Calculated properties

BuNH2 adsorbed on bare θ-TaN(0001), ending in Ta (coverage 1.12 per nm², intact) was studied in vdW-DF2 (remark: the surface is metastable, as it has a lower form), where its shortest bond from adsorbate N to surface Ta equals 2.38 Å.